| crystal | symmetry | case | functional | result | expt. |
|---|---|---|---|---|---|
| PdSCl | C2/m, No. 12 | - | rev-vdW-DF2 | theoretical density 4.51 g/cm³; formation energy with respect to competing phases 16 meV atom⁻¹ | - |
| HgO | R-3c, No. 167 | - | r2SCAN+rVV10 | theoretical density 9.77 g/cm³; formation energy with respect to competing phases 207 meV atom⁻¹; E_coh 2.04 eV/atom | HgO (Pnma): cohesive energy = 401.32 kJ/mol (298 K); HgO (montroydite, orthorhombic, Pnma): density = 11.14 g/cm³ |
| Tl2Pt3S4 | Fmmm, No. 69 | - | r2SCAN+rVV10 | theoretical density 9.30 g/cm³; formation energy with respect to competing phases 86 meV atom⁻¹; E_coh 4.35 eV/atom | - |
| Zr2Os3Si | P6_3/mmc, No. 194 | no spin | DFT (PBE) | theoretical density 13.15 g/cm³; E_coh 7.53 eV/atom; total DOS at the Fermi energy 1.09 per eV per atom | - |
| CsVH3 | P6_3/mmc, No. 194 | - | r2SCAN+rVV10 | theoretical density 3.60 g/cm³; formation energy with respect to competing phases -64 meV atom⁻¹; E_coh 2.91 eV/atom | - |
| Cu3O4 | Pnnm, No. 58 | - | r2SCAN meta-GGA | theoretical density 5.35 g/cm³; formation energy with respect to competing phases 49 meV atom⁻¹; E_coh 3.91 eV/atom; total DOS at the Fermi energy 0.20 per eV per atom | - |
| Cs2NiPdF6 | P4/mmm, No. 123 | - | r2SCAN+U | theoretical density 5.78 g/cm³; formation energy with respect to competing phases 21 meV atom⁻¹ | - |
| IrAu3Zn5 | I4mm, No. 107 | - | r2SCAN meta-GGA | theoretical density 13.69 g/cm³; E_coh 2.95 eV/atom; total DOS at the Fermi energy 0.22 per eV per atom | - |